First-principles data

Formula; Symmetry; Case; Functional; Remark; Result
GaIn4P4Sb; Imm2, orthorhombic; at p = 3 GPa; GW (G0W0@r2SCAN); -; calculated bandgap 1.06 eV
MgSn4Se2Te3; R3m, rhombohedral; -; DFT (PBEsol); without LO-TO splitting; highest optical phonon frequency at Γ 206 1/cm